{"formula": "monoclinic HfO2", "sg": "P2_1/c", "case": "silicon substituting for hafnium complexed with tungsten substituting for hafnium, charge +1, spin 1/2, about C1 symmetry, nucleus: W with 7 O at 1.91 to 2.22 Å, part of the defect and with the most spin", "xc": "HSE06", "remark": "transition-metal guests' couplings missed their lab check; much of the isotropic part may be the PAW potential's error; the PAW potential made test molecules' isotropic parts too large; the orbital term is left out, and may be large; the isotropic part lacks core polarization; in a test radical the isotropic part was over 25% off the all-electron value", "isotropic component of the ¹⁸³W hyperfine interaction [MHz]": -174}